Simulation summary

sodium teflate (P1) | r2SCAN meta-GGA | net magnetization 0.00 μB/atom
Ga10Zn6Ge9N26 (P3) | r2SCAN meta-GGA | net magnetization 0.00 μB/atom
Sc2TeS2 (Immm) | r²SCAN+rVV10 | net magnetization 0.00 μB/atom
Mo3Li5O12 (P-1) | r²SCAN+U (remark: the magnetic order is undecided) | net magnetization 0.05 μB/atom
Co2CaTe3O8Cl2 (P21/c) | r²SCAN+U+rVV10 | net magnetization 0.00 μB/atom
AlZr2N MAX phase | r2SCAN meta-GGA | net magnetization 0.00 μB/atom
AlCo4B4 (Immm) | r2SCAN meta-GGA (remark: the magnetic order is undecided) | net magnetization 0.00 μB/atom
V3Si2O8 (P21/c) | HSE06 hybrid DFT | net magnetization 0.00 μB/atom
ReAg63Al8 (I4/mmm) | r2SCAN meta-GGA | net magnetization 0.00 μB/atom
In2S3 (R-3c) | r²SCAN+rVV10 | net magnetization 0.00 μB/atom
Ga3Al2O6(AsO4) (C2/m) | r²SCAN+rVV10 | net magnetization 0.00 μB/atom
AlGaBeGeN4 (I-4) | r2SCAN meta-GGA | net magnetization 0.00 μB/atom
Zn20Ru2Y (Fd-3m) | r2SCAN meta-GGA | net magnetization 0.00 μB/atom
Nb4Ag5O12 (C2/m) | r2SCAN meta-GGA (remark: the magnetic order is undecided) | net magnetization 0.04 μB/atom
potassium metavanadate (Pbcn) | r2SCAN meta-GGA | net magnetization 0.00 μB/atom
MoW12Ta3N24 (P63/mcm) | r2SCAN meta-GGA | net magnetization 0.00 μB/atom
Sr10O25As6 (P-6) | r2SCAN meta-GGA | net magnetization 0.00 μB/atom
Ag2Ca5Sb (I4/mcm) | r²SCAN+rVV10 | net magnetization 0.06 μB/atom
InTe3 (Cmcm) | r²SCAN+rVV10 | net magnetization 0.00 μB/atom
ZrMg3S4 (P63/mmc) | r2SCAN meta-GGA | net magnetization 0.00 μB/atom
Sc8B8N3Cl (P-3m1) | r2SCAN meta-GGA | net magnetization 0.00 μB/atom
IrLaO3 (Pnma) | r2SCAN meta-GGA | net magnetization 0.00 μB/atom
Th2Rh2O7 (Fd-3m) | r2SCAN meta-GGA | net magnetization 0.00 μB/atom
CuLu2NaSe4 (R3m) | r²SCAN+rVV10 | net magnetization 0.00 μB/atom
AlZnIO6 (P-31c) | r2SCAN meta-GGA | net magnetization 0.00 μB/atom
ScLuP2 (P4/mmm) | r2SCAN meta-GGA | net magnetization 0.00 μB/atom
Hf3Mg2Li2N6 (C2/m) | r2SCAN meta-GGA | net magnetization 0.00 μB/atom
Ru2BaB2 (I4/mmm) | r2SCAN meta-GGA | net magnetization 0.00 μB/atom
GaZn2CuTe4 (I-42m) | r2SCAN meta-GGA | net magnetization 0.00 μB/atom
Ni9As8 (Fm-3m) | r²SCAN+rVV10 | net magnetization 0.00 μB/atom
Ti12SiN16 (I-43m) | r2SCAN meta-GGA | net magnetization 0.00 μB/atom
BC18OF15 (P-1) | r²SCAN+rVV10 | net magnetization 0.00 μB/atom